orthorhombic NiSi (Pnma, No. 62), randomly distributed substitutional Pt on Ni sites, 6.2 per 100 lattice sites, or 12% of the Ni sites, atoms at rest, averaged over directions by PBEsol + Kubo-Greenwood (remark: not checked against measurements; the extrapolation to zero broadening is over 20% unsure) => residual resistivity 12.4 μΩ cm, residual resistivity per defect concentration 2.0 μΩ cm per % of sites